Computed values

At the PET-OMAD-S+D3(BJ) (machine-learned potential) level, C₅₄H₅₈Sn₂ (P1̄) shows a lowest zone-centre optic mode frequency (negative when imaginary) of 26.55 cm-1.

According to PET-OMat-S (machine-learned potential), PtCu2Al3 (P-3m1) has a lowest zone-centre optic mode frequency (negative when imaginary) of 56.88 cm-1.

According to MACE-MPA-0 (machine-learned potential), SiGe₅ (P2₁/m) has a lowest zone-centre optic mode frequency (negative when imaginary) of 67.44 cm-1.

At the PET-OMat-S (machine-learned potential) level, Co₆MgAs₄ (P6̄m2) shows a lowest zone-centre optic mode frequency (negative when imaginary) of 116.5 cm-1.